Calculated properties

| Crystal | System | Method | Remark | Result |
|---|---|---|---|---|
| gaseous WH2 | name: tungsten dihydride | ωB97M-V//ωB97X-D3(BJ) | not checked against measurements; spin-contaminated | EA_v 0.70 eV |
| hydroxylated SiO₂(101) in the α-cristobalite phase with 4.9 single (Q³) silanol sites per nm² | reaction aniline → NHPh* + H* (by N-H scission, opening one of the surface's Si-O bonds), 1.63 nm² of surface per supercell | r²SCAN+rVV10 | - | net Bader charge of the reacting Si atom at the TS 3.31 e; net Bader charge of the reacting O atom at the TS -1.55 e; net Bader charge of the reacting N atom at the TS -1.45 e; net Bader charge of the reacting H atom at the TS 0.60 e |
| vacuum-separated HfO₂ (100) slab containing 4 cation planes and constructed from the non-centrosymmetric orthorhombic structure (space group Pca2_1) | polar c axis, coverage of 2 H₂O per 25 Å² on each face | LDA on r²SCAN+rVV10 geometries | not checked against measurements; sensitive to the arrangement of H | magnitude of the vacuum-level step across the film 0.00 eV |
| Si(110), with one H on each top Si atom, after adsorbing 2.4 HF per nm² | reaction HF(g) → HF(surface, split or whole), 1.25 nm² cell | rev-vdW-DF2//r²SCAN+rVV10 | r2SCAN+rVV10 missed its lab check on metals; a rebuilt layer, which a real surface needn't reach | mean energy change of the reaction on going from zero to this coverage -0.93 eV; mean differential reaction energy over the coverage step from 1.6 per nm² to this coverage -0.99 eV |